Computed values

Task: estimate the PET-MAD-S 1.6 (machine-learned potential) result for β-NaFeO2-type magnesium silicon nitride.
Answer: formation enthalpy -1.39 eV per atom